{"compound": "thermal atomic layer deposition of Mo on Mo(110) using MoO₂Br₂, O₂ and H₂, pulsed in that order", "system": "doses: 10 Pa for 2 s then 100 Pa for 10 s then 100 Pa for 10 s, with 5 s purges", "method": "a mean-field microkinetic model on optB88-vdW//rev-vdW-DF2 (worse than guessing on published processes)", "remark": "this model missed its lab check; saturation is unsure, as dense layers rebuild the surface; no growth of Mo, with solid MoO2 favoured; that may be false, as this functional puts deposition too far uphill", "net Mo deposition per ALD cycle at 100 °C [atoms/nm²]": 0.00, "net Mo deposition per ALD cycle at 200 °C [atoms/nm²]": 0.00, "net Mo deposition per ALD cycle at 300 °C [atoms/nm²]": 0.00, "net Mo deposition per ALD cycle at 400 °C [atoms/nm²]": 0.00}
{"compound": "thermal ALD of MoSi2 on Si-terminated tetragonal MoSi2(112) from Mo(N(CH3)2)4, then SiH3Cl", "system": "doses: 10 Pa for 2 s then 100 Pa for 10 s, with 5 s purges", "method": "a mean-field microkinetic model on optB88-vdW//rev-vdW-DF2 (worse than guessing on published processes)", "remark": "this model missed its lab check; growth from the precursor alone may be false; the model has no sink for the precursor's carbon, so any that stays limits growth; unlimited, CVD-like growth from an endless supply of gas, off the film's composition, with solid Mo2C favoured", "net Mo deposition per ALD cycle at 400 °C [atoms/nm²]": 1800, "net Si deposition per ALD cycle at 400 °C [atoms/nm²]": 5.2}
{"compound": "thermal ALD of Mo3Si on Si-terminated Mo3Si(110) from Mo(N(CH3)2)4, then SiH2I2", "system": "doses: 10 Pa for 2 s then 100 Pa for 10 s, with 5 s purges", "method": "a mean-field microkinetic model on optB88-vdW//rev-vdW-DF2 (worse than guessing on published processes)", "remark": "this model missed its lab check; growth from the precursor alone may be false; the model has no sink for the precursor's carbon, so any that stays limits growth; some by-products' volatility is assumed; saturation is unsure, as dense layers rebuild the surface; unlimited, CVD-like growth from an endless supply of gas, off the film's composition, with solid C favoured; the precursor alone deposits more if its residues can form a compound", "net Mo deposition per ALD cycle at 200 °C [atoms/nm²]": 0.48, "net Si deposition per ALD cycle at 200 °C [atoms/nm²]": 0.95}